Simulation summary

With HSE06+D3(BJ), we obtain for C5H8BrIN2OTe in P-1 a calculated bandgap of 2.87 eV.

With HSE06 hybrid DFT, we obtain for V₂Mn₃CoGe₂ in R3m (remark: doubtful) a calculated bandgap of 0.71 eV.

Calculations on ordered Ba₀.₅Ca₁.₅ZnNAs in Pm with GLLB-SC yield a calculated bandgap of 1.75 eV.

Calculations on Ti₈Si₂C₃N in Cm (+4.5% shear strain between [001] and [010]) with HSE06 hybrid DFT yield a calculated bandgap of 0.00 eV.